Calculated properties

formula, space group, system, functional, remark, result
ordered Hf₀.₅Zr₀.₅O₂, Pc, "complex of a magnesium dopant on a hafnium site and a lanthanum dopant on a hafnium site, polar orthorhombic phase, Hf and Zr in alternate (001) planes, charge 0, spin 1/2, about C1 symmetry, nucleus: Hf with 8 O at 2.04 to 2.58 Å, 2.58 Å from the atom with the most spin", r2SCAN on HSE06 geometries, "a lower, rearranged state exists; the isotropic part lacks core polarization", isotropic ¹⁷⁷Hf hyperfine coupling a -9.89 MHz; axial ¹⁷⁷Hf hyperfine coupling b (A∥ = a + 2b) -0.44 MHz
(001) facet of CuCl₂, -, "reaction Cu* + 2 Cl* + 2 H2O(g) → Cu vacancy + Cu(OH)2(g) + 2 HCl(g) at a top Cu atom (originally bonded to 4 Cl), 1.67 nm² cell", r2SCAN+rVV10, this method missed its lab check on which materials etch; a lower magnetic state may exist; a structure isn't fully relaxed, overall reaction energy per atom removed 5.12 eV
rutile TiO2 with 1 La for Ti and 1 Sb for Ti in 16 formula units, -, "lowest arrangement found, stress-free, space group P1", r2SCAN+rVV10, not checked against measurements; the rutile cell is partly reconstructed; the rutile cell can't hold a distortion that may lower it, calculated band gap 2.2 eV
wurtzite AlN, P63mc, "Ga on Al's site next to Zn on Al's site, charge +1, spin 1, about Cs symmetry, nucleus: N with 2 Al at 1.90 Å, 1 Ga at 1.98 Å and 1 Zn at 2.11 Å, 3.25 Å from the atom with the most spin", DD-PBE0 on HSE06 geometries, -, isotropic ¹⁴N hyperfine coupling a 7.62 MHz; axial ¹⁴N hyperfine coupling b (A∥ = a + 2b) 13.0 MHz; quadrupole coupling eQVzz/h of ¹⁴N 4.79 MHz; net spin on the atom (in its Voronoi cell) 0.557 electrons